DFT results

[r2SCAN+rVV10] CABB double perovskite: formation energy = -1.30 eV/atom
[LAK] C14 TiCr2 (P63/mmc): formation energy = 0.23 eV/atom
[BLYP] CrO2Pd delafossite: formation energy = -1.51 eV/atom
[LAK] Ba2InTe5Y (#36): formation energy = -1.48 eV/atom
[PBE0] B1 potassium iodide: formation energy = -1.65 eV/atom; vs measured: formation enthalpy -327.6 kJ/mol (NaCl type, 298 K)
[r2SCAN0] monoclinic aluminium molybdate: formation energy = -2.42 eV/atom
[HSE06] B2 AuY: formation energy = -0.87 eV/atom
[BLYP] Mn3O4 (I41/amd): formation energy = -1.77 eV/atom; vs measured: formation enthalpy -1378.8 kJ/mol, or -2.0415 eV/atom (298 K)
[r2SCAN, corrected for spin-orbit coupling] trigonal caesium antimony chloride (#150): formation energy = -1.64 eV/atom
[PBEsol] mullite-type BiMn2O5: formation energy = -1.63 eV/atom
[revTPSS] rock salt muriate of potash (#225): formation energy = -2.02 eV/atom; vs measured: formation enthalpy -104.4 kcal/mol (NaCl type, 298 K)
[r2SCAN+U+rVV10] vanadyl molybdate (#85): formation energy = -2.13 eV/atom